First-principles data

PET-MAD-S 1.6 (machine-learned potential) predicts that Au2InSbSn2 [P-4m2] has a volume of 25.4 Å³ per atom.
HSE predicts that AgAuTe2 [C2/m] has an average DOS within approximately ±0.2 eV of the Fermi level of 0.161 states/eV per atom and a mean Fermi speed of 6.029 10⁵ m/s.
HSE predicts that VCrNi8 [P4/m] (+1.2% biaxial strain in the (001) plane) has a computed bandgap of 0.00 eV.
MACE-MPA-0 (machine-learned potential) gives Sr2AuAl7 [P-4m2] a formation energy from the elements of -0.33 eV per atom.